Calculated properties

Q: What does PBEsol give for a neutral gallium-on-copper antisite defect in tetragonal ordered TiCoCuGa0.5Al0.5 (P-4m2) (32-atom cell, from the pure elements)?
A: The formation energy is -0.03 eV.

Q: What does vdW-DF-cx give for a (100) slab of tetragonal CaScPt2Al (I-4m2) (12.5 Å film) (remark: doubtful: it includes the strain energy of another functional's geometry)?
A: The surface energy is 1.34 J/m².